{"formula": "amorphous InGaZnO4 with a low mass density of 4.75 g cm⁻³", "case": "O atom (bonded to 4 Zn at 1.94 to 2.05 Å), quenched structure 4, no defects", "xc": "r2SCAN with semicore states", "remark": "such values missed their lab check; a learned potential made the glass", "quadrupole coupling C_Q of ¹⁷O [MHz]": -2.43}